Relaxed structures from a DFT study of V on B's site at the perfect screw dislocation in BN (F-43m)

They can include metastable forms and reference structures, such as a clean host or a free molecule. Learned potentials proposed many of the starting structures, and made any amorphous part.

The defect in the perfect supercell (B287N288V, charge +2), relaxed in r2SCAN:
576
Lattice="13.2641 -12.5055 0 13.2641 12.5055 0 0 0 10.2107" pbc="T T T"
N 13.27 -10.941 0
B 14.743 -10.421 0
N 10.319 -8.857 0
N 14.74 -8.859 0
B 11.793 -8.335 0
B 16.209 -8.343 0.001
N 7.37 -6.775 0
N 11.792 -6.775 0
N 16.209 -6.775 0.001
B 8.844 -6.253 0
B 13.262 -6.253 0
B 17.668 -6.264 0.009
N 8.844 -4.693 0
N 13.262 -4.69 0
N 17.658 -4.688 0.013
B 5.899 -4.171 0
B 10.316 -4.171 0
B 14.727 -4.166 0.002
N 5.898 -2.608 0
N 10.317 -2.609 0
N 14.734 -2.604 0
N 19.148 -2.597 0.005
N 23.59 -2.598 0.002
B 2.958 -2.084 0
B 7.372 -2.09 0
B 11.787 -2.088 0
B 16.198 -2.077 0.002
N 2.953 -0.522 0
N 7.371 -0.527 0
N 11.789 -0.524 0
N 16.206 -0.518 0
N 20.622 -0.493 0.013
N 25.063 -0.516 0
B 0.014 0.006 0.001
B 4.427 -0.006 0
B 8.844 -0.011 0
B 13.26 -0.001 0
B 17.673 0.01 0.002
B 22.112 0.023 0.009
N 4.424 1.559 0
N 8.843 1.556 0
N 13.262 1.563 0
N 17.681 1.567 0
N 22.108 1.569 0.001
B 5.896 2.07 0.001
B 10.318 2.069 0
B 14.734 2.085 0
B 19.153 2.095 0.002
B 23.586 2.093 0.001
N 5.895 3.639 0
N 10.317 3.639 0.001
N 14.736 3.649 0
N 19.157 3.65 0
B 7.366 4.137 0.003
B 11.794 4.159 0
B 16.211 4.171 0
B 20.633 4.172 0
N 7.366 5.721 0.002
N 11.792 5.731 0
N 16.212 5.733 0
B 8.858 6.17 0.026
B 13.275 6.252 0
B 17.688 6.254 0
N 13.273 7.819 0.001
N 17.689 7.815 0
B 14.753 8.34 0
B 10.401 8.351 0.026
N 14.745 9.902 0
B 11.819 10.436 0.003
B 19.088 -4.154 0.055
B 20.596 -2.02 0.054
N 8.928 7.756 0.147
B 12.533 -10.418 1.277
N 12.53 -8.858 1.276
N 16.95 -8.86 1.276
B 9.581 -8.334 1.277
B 14.002 -8.338 1.277
N 9.581 -6.775 1.276
N 14.001 -6.774 1.277
N 18.42 -6.774 1.277
B 6.634 -6.253 1.276
B 11.053 -6.253 1.276
B 15.467 -6.254 1.279
N 6.634 -4.692 1.276
N 11.053 -4.692 1.276
N 15.465 -4.688 1.28
N 19.888 -4.687 1.283
B 8.108 -4.172 1.276
B 12.523 -4.17 1.276
B 16.921 -4.162 1.29
N 3.69 -2.606 1.276
N 8.108 -2.61 1.276
N 12.525 -2.607 1.276
N 16.939 -2.6 1.28
N 21.365 -2.597 1.283
B 5.164 -2.088 1.276
B 9.58 -2.09 1.276
B 13.993 -2.083 1.277
B 18.399 -2.067 1.291
B 22.852 -2.068 1.287
N 0.744 -0.519 1.277
N 5.162 -0.524 1.276
N 9.58 -0.526 1.276
N 13.997 -0.52 1.276
N 18.414 -0.513 1.28
N 22.844 -0.517 1.277
B 2.219 0 1.277
B 6.635 -0.009 1.277
B 11.052 -0.007 1.276
B 15.466 0.005 1.277
B 19.881 0.026 1.29
B 24.326 0.009 1.279
N 2.215 1.563 1.276
N 6.634 1.557 1.277
N 11.053 1.558 1.276
N 15.471 1.566 1.276
N 19.891 1.573 1.28
N 24.32 1.565 1.276
B 3.687 2.079 1.277
B 8.106 2.068 1.278
B 12.526 2.079 1.276
B 16.942 2.09 1.277
B 21.368 2.094 1.279
N 8.106 3.638 1.278
N 12.526 3.647 1.276
N 16.946 3.65 1.276
N 21.37 3.649 1.277
B 9.585 4.139 1.284
B 5.155 4.158 1.279
B 14.003 4.168 1.276
B 18.421 4.173 1.276
N 9.587 5.709 1.29
N 14.002 5.733 1.276
N 18.423 5.732 1.276
B 6.621 6.241 1.287
B 11.07 6.241 1.282
B 15.48 6.254 1.276
N 11.078 7.818 1.29
N 15.48 7.817 1.276
B 12.557 8.343 1.284
B 16.956 8.337 1.276
N 12.536 9.904 1.278
B 14.016 10.427 1.278
B 21.351 -4.154 1.353
N 13.268 -10.942 2.553
B 14.742 -10.421 2.553
N 10.318 -8.859 2.553
N 14.74 -8.858 2.553
B 11.792 -8.336 2.553
B 16.21 -8.34 2.553
N 7.369 -6.774 2.553
N 11.791 -6.775 2.553
N 16.21 -6.773 2.553
B 8.843 -6.253 2.553
B 13.261 -6.253 2.553
B 17.676 -6.254 2.556
N 8.844 -4.693 2.552
N 13.26 -4.69 2.553
N 17.677 -4.686 2.555
B 5.9 -4.17 2.552
B 10.315 -4.171 2.552
B 14.725 -4.166 2.555
B 19.137 -4.16 2.567
N 5.899 -2.608 2.553
N 10.316 -2.609 2.552
N 14.732 -2.603 2.553
N 19.15 -2.598 2.556
N 23.581 -2.601 2.553
B 2.957 -2.084 2.553
B 7.372 -2.09 2.553
B 11.787 -2.087 2.552
B 16.197 -2.076 2.556
B 20.618 -2.065 2.567
N 2.953 -0.521 2.553
N 7.371 -0.526 2.553
N 11.789 -0.524 2.552
N 16.204 -0.516 2.553
N 20.627 -0.513 2.555
N 25.058 -0.519 2.553
B 0.009 0.004 2.553
B 4.427 -0.004 2.553
B 8.844 -0.009 2.553
B 13.259 -0.001 2.552
B 17.672 0.012 2.556
B 22.106 0.011 2.556
N 4.425 1.561 2.553
N 8.843 1.557 2.553
N 13.261 1.563 2.552
N 17.68 1.569 2.553
N 22.106 1.565 2.553
B 5.896 2.075 2.553
B 10.318 2.071 2.554
B 14.734 2.086 2.552
B 19.152 2.096 2.555
B 23.583 2.089 2.553
N 5.896 3.645 2.553
N 10.318 3.638 2.555
N 14.736 3.649 2.552
N 19.157 3.651 2.553
B 7.366 4.156 2.555
B 11.794 4.16 2.554
B 16.211 4.171 2.552
B 20.632 4.173 2.553
N 7.367 5.731 2.553
N 11.793 5.731 2.554
N 16.212 5.733 2.552
B 8.84 6.24 2.563
B 13.274 6.252 2.554
B 17.688 6.254 2.552
N 8.841 7.818 2.572
N 13.274 7.818 2.555
N 17.689 7.816 2.552
B 10.329 8.345 2.563
B 14.752 8.339 2.554
N 14.744 9.902 2.553
B 11.802 10.43 2.555
B 12.531 -10.419 3.829
N 12.529 -8.859 3.829
N 16.95 -8.859 3.829
B 9.58 -8.335 3.829
B 14.002 -8.337 3.829
N 9.58 -6.776 3.829
N 14.001 -6.774 3.829
N 18.42 -6.773 3.829
B 6.633 -6.252 3.829
B 11.053 -6.254 3.829
B 15.469 -6.253 3.829
B 19.887 -6.256 3.829
N 6.634 -4.692 3.829
N 11.052 -4.692 3.829
N 15.469 -4.688 3.829
N 19.888 -4.685 3.829
B 8.107 -4.172 3.829
B 12.521 -4.17 3.829
B 16.932 -4.163 3.829
B 21.359 -4.16 3.829
N 3.69 -2.606 3.829
N 8.108 -2.609 3.829
N 12.524 -2.607 3.829
N 16.94 -2.6 3.829
N 21.364 -2.598 3.829
B 5.164 -2.087 3.829
B 9.58 -2.09 3.829
B 13.992 -2.082 3.829
B 18.405 -2.071 3.829
B 22.845 -2.072 3.829
N 0.742 -0.52 3.829
N 5.162 -0.524 3.829
N 9.58 -0.526 3.829
N 13.996 -0.52 3.829
N 18.414 -0.514 3.829
N 22.843 -0.517 3.829
B 2.218 0 3.829
B 6.635 -0.007 3.829
B 11.052 -0.008 3.829
B 15.465 0.006 3.829
B 19.886 0.015 3.829
B 24.323 0.007 3.829
N 2.215 1.563 3.829
N 6.634 1.559 3.829
N 11.053 1.557 3.829
N 15.47 1.566 3.829
N 19.892 1.569 3.829
N 24.319 1.564 3.829
B 3.687 2.081 3.829
B 8.106 2.073 3.829
B 12.526 2.079 3.829
B 16.942 2.091 3.829
B 21.368 2.092 3.829
N 8.106 3.644 3.829
N 12.527 3.646 3.829
N 21.369 3.648 3.829
N 16.945 3.651 3.829
B 5.156 4.162 3.829
B 9.58 4.154 3.829
B 14.003 4.167 3.829
B 18.42 4.174 3.829
N 9.579 5.728 3.829
N 14.003 5.733 3.829
N 18.422 5.733 3.829
B 11.059 6.249 3.829
B 15.481 6.254 3.829
N 11.057 7.819 3.829
N 15.481 7.817 3.829
B 12.541 8.342 3.829
B 16.957 8.337 3.829
N 12.531 9.903 3.829
B 14.012 10.425 3.829
N 13.268 -10.942 5.105
B 14.742 -10.421 5.105
N 10.318 -8.859 5.105
N 14.74 -8.858 5.105
B 11.792 -8.336 5.105
B 16.21 -8.34 5.104
N 7.369 -6.774 5.105
N 11.791 -6.775 5.105
N 16.211 -6.773 5.105
B 8.843 -6.253 5.105
B 13.261 -6.253 5.104
B 17.676 -6.254 5.101
N 8.844 -4.693 5.105
N 13.26 -4.69 5.104
N 17.677 -4.686 5.102
B 5.9 -4.17 5.105
B 10.315 -4.171 5.105
B 14.725 -4.167 5.102
B 19.137 -4.16 5.091
N 5.899 -2.608 5.105
N 10.316 -2.609 5.105
N 14.732 -2.603 5.104
N 19.15 -2.598 5.102
N 23.582 -2.601 5.104
B 2.957 -2.084 5.104
B 7.372 -2.09 5.105
B 11.787 -2.088 5.105
B 16.197 -2.076 5.102
B 20.618 -2.065 5.091
N 2.953 -0.521 5.105
N 7.371 -0.526 5.105
N 11.789 -0.524 5.105
N 16.204 -0.516 5.104
N 20.627 -0.513 5.102
N 25.058 -0.519 5.105
B 0.009 0.004 5.104
B 4.427 -0.004 5.105
B 8.844 -0.009 5.105
B 13.259 -0.001 5.105
B 17.672 0.012 5.102
B 22.106 0.011 5.101
N 4.425 1.561 5.105
N 8.843 1.557 5.104
N 13.261 1.563 5.105
N 17.68 1.569 5.104
N 22.106 1.565 5.105
B 5.896 2.075 5.104
B 10.318 2.071 5.103
B 14.734 2.086 5.105
B 19.152 2.096 5.102
B 23.583 2.089 5.104
N 5.896 3.645 5.105
N 10.318 3.638 5.102
N 14.736 3.649 5.105
N 19.157 3.651 5.104
B 7.366 4.156 5.103
B 11.794 4.16 5.104
B 16.211 4.171 5.105
B 20.632 4.173 5.104
N 7.367 5.731 5.104
N 11.793 5.731 5.103
N 16.212 5.733 5.105
B 8.84 6.24 5.094
B 13.274 6.252 5.104
B 17.688 6.254 5.105
N 8.841 7.818 5.085
N 13.274 7.818 5.102
N 17.689 7.816 5.105
B 10.329 8.345 5.094
B 14.752 8.339 5.103
N 14.744 9.902 5.104
B 11.802 10.43 5.103
B 21.351 -4.154 6.304
B 12.533 -10.418 6.38
N 12.53 -8.858 6.381
N 16.95 -8.86 6.381
B 9.581 -8.334 6.381
B 14.002 -8.338 6.38
N 9.581 -6.776 6.381
N 14.001 -6.774 6.381
N 18.42 -6.774 6.38
B 6.634 -6.253 6.381
B 11.053 -6.253 6.381
B 15.467 -6.254 6.378
N 6.634 -4.692 6.381
N 11.053 -4.692 6.381
N 15.465 -4.688 6.378
N 19.888 -4.687 6.375
B 8.108 -4.172 6.381
B 12.523 -4.17 6.381
B 16.921 -4.162 6.367
N 3.69 -2.606 6.381
N 8.108 -2.61 6.381
N 12.525 -2.607 6.381
N 16.939 -2.6 6.378
N 21.365 -2.597 6.375
B 5.164 -2.088 6.381
B 9.58 -2.09 6.381
B 13.993 -2.083 6.381
B 18.399 -2.067 6.366
B 22.852 -2.068 6.37
N 0.744 -0.519 6.381
N 5.162 -0.524 6.381
N 9.58 -0.526 6.381
N 13.997 -0.52 6.381
N 18.414 -0.513 6.378
N 22.844 -0.517 6.38
B 2.219 0 6.381
B 6.635 -0.009 6.381
B 11.052 -0.007 6.381
B 15.466 0.005 6.38
B 19.881 0.026 6.367
B 24.327 0.009 6.379
N 2.215 1.563 6.381
N 6.634 1.557 6.381
N 11.053 1.558 6.381
N 15.471 1.566 6.381
N 19.891 1.573 6.378
N 24.32 1.565 6.381
B 3.687 2.079 6.38
B 8.106 2.068 6.38
B 12.526 2.079 6.381
B 16.942 2.09 6.381
B 21.368 2.094 6.378
N 8.106 3.638 6.38
N 12.526 3.647 6.381
N 16.946 3.65 6.381
N 21.37 3.649 6.381
B 9.585 4.139 6.373
B 5.155 4.158 6.379
B 14.003 4.168 6.381
B 18.421 4.173 6.381
N 9.587 5.709 6.368
N 14.002 5.733 6.381
N 18.423 5.732 6.381
B 6.621 6.241 6.371
B 11.07 6.241 6.375
B 15.48 6.254 6.381
N 11.078 7.818 6.368
N 15.48 7.817 6.381
B 12.557 8.342 6.373
B 16.956 8.337 6.381
N 12.536 9.904 6.38
B 14.016 10.427 6.38
N 8.928 7.756 7.511
B 17.668 -6.264 7.649
N 17.657 -4.688 7.644
B 19.088 -4.154 7.603
B 20.596 -2.02 7.603
N 20.622 -0.493 7.645
B 22.112 0.023 7.649
B 8.858 6.17 7.631
B 10.4 8.351 7.631
N 13.27 -10.941 7.657
B 14.743 -10.421 7.657
N 10.319 -8.857 7.657
N 14.74 -8.859 7.657
B 11.793 -8.335 7.657
B 16.209 -8.343 7.656
N 7.37 -6.775 7.658
N 11.792 -6.775 7.658
N 16.209 -6.775 7.656
B 8.844 -6.253 7.658
B 13.262 -6.253 7.657
N 8.844 -4.693 7.658
N 13.262 -4.69 7.657
B 5.899 -4.171 7.658
B 10.316 -4.171 7.658
B 14.727 -4.166 7.656
N 5.898 -2.608 7.658
N 10.317 -2.609 7.658
N 14.734 -2.604 7.657
N 19.148 -2.597 7.652
N 23.59 -2.598 7.655
B 2.958 -2.084 7.657
B 7.372 -2.09 7.658
B 11.787 -2.088 7.658
B 16.198 -2.077 7.655
N 2.953 -0.522 7.657
N 7.371 -0.527 7.657
N 11.789 -0.524 7.658
N 16.206 -0.518 7.657
N 25.063 -0.516 7.657
B 0.014 0.006 7.656
B 4.427 -0.006 7.657
B 8.844 -0.011 7.657
B 13.26 -0.001 7.658
B 17.673 0.01 7.655
N 4.424 1.559 7.657
N 8.843 1.556 7.657
N 13.262 1.563 7.658
N 17.681 1.567 7.657
N 22.108 1.569 7.656
B 5.896 2.07 7.657
B 10.318 2.069 7.657
B 14.734 2.085 7.658
B 19.153 2.095 7.656
B 23.586 2.093 7.656
N 5.895 3.639 7.657
N 10.317 3.639 7.657
N 14.736 3.649 7.658
N 19.157 3.65 7.657
B 7.366 4.137 7.654
B 11.794 4.159 7.657
B 16.211 4.171 7.658
B 20.633 4.172 7.657
N 7.366 5.721 7.655
N 11.792 5.731 7.657
N 16.212 5.733 7.658
B 13.275 6.252 7.657
B 17.688 6.254 7.658
N 13.273 7.819 7.657
N 17.689 7.815 7.658
B 14.753 8.34 7.657
N 14.745 9.902 7.657
B 11.819 10.436 7.654
B 12.536 -10.415 8.934
N 12.531 -8.857 8.934
N 16.946 -8.866 8.934
B 9.581 -8.334 8.934
B 14.003 -8.337 8.934
N 9.581 -6.776 8.934
N 14.002 -6.774 8.934
N 18.405 -6.796 8.934
B 6.634 -6.253 8.934
B 11.054 -6.253 8.934
B 15.468 -6.254 8.934
N 6.634 -4.692 8.934
N 11.054 -4.692 8.934
N 15.469 -4.688 8.934
N 19.72 -4.749 8.934
B 8.108 -4.172 8.934
B 12.523 -4.17 8.934
B 16.923 -4.161 8.934
V 21.366 -4.164 8.934
N 3.69 -2.606 8.934
N 8.108 -2.61 8.934
N 12.526 -2.607 8.934
N 16.942 -2.602 8.934
N 21.368 -2.418 8.934
B 5.164 -2.088 8.934
B 9.58 -2.09 8.934
B 13.994 -2.083 8.934
B 18.4 -2.068 8.934
B 22.91 -2.022 8.934
N 0.744 -0.519 8.934
N 5.162 -0.525 8.934
N 9.58 -0.527 8.934
N 13.998 -0.52 8.934
N 18.417 -0.516 8.934
N 22.86 -0.495 8.934
B 2.22 0 8.934
B 6.635 -0.01 8.934
B 11.052 -0.008 8.934
B 15.467 0.004 8.934
B 19.881 0.023 8.934
B 24.341 0.022 8.934
N 2.215 1.561 8.934
N 6.633 1.556 8.934
N 11.053 1.558 8.934
N 15.471 1.565 8.934
N 19.892 1.57 8.934
N 24.325 1.571 8.934
B 3.686 2.075 8.934
B 8.106 2.065 8.934
B 12.526 2.079 8.934
B 16.943 2.09 8.934
B 21.369 2.094 8.934
N 8.106 3.637 8.934
N 12.526 3.646 8.934
N 16.946 3.649 8.934
N 21.37 3.648 8.934
B 5.147 4.141 8.934
B 9.584 4.137 8.934
B 14.003 4.167 8.934
B 18.421 4.173 8.934
N 9.582 5.721 8.934
N 14.002 5.733 8.934
N 18.423 5.732 8.934
B 6.597 6.17 8.934
B 11.07 6.241 8.934
B 15.481 6.254 8.934
N 11.065 7.818 8.934
N 15.48 7.817 8.934
B 12.559 8.343 8.934
B 16.957 8.337 8.934
N 12.538 9.905 8.934
B 14.019 10.427 8.934
